First-principles data

* Zn₂SnO₄ (P₄₁₂₂), with 12.5% of Zn replaced by Ta (3.1 × 10^21 cm^-3), periodic array of neutral dopants, site beside 6 O, at the undoped r2SCAN lattice, site symmetry 1, no spin-orbit coupling: r2SCAN (remark: not checked against measurements; its carriers are neither clearly free nor bound) computed centroid of the lowest majority-spin in-gap impurity band above the VBM 0.19 eV, computed onset of the lowest majority-spin impurity band in the gap relative to E_VBM 0.07 eV, computed top of the lowest majority-spin impurity band in the gap above the valence band edge 0.31 eV, electron filling of the lowest-lying majority-spin impurity band within the bandgap 100 %, Ta contribution to the lowest impurity band within the band gap, majority-spin channel 1 %, Ta-neighbor fraction of the lowest majority-spin IB in the gap 9 %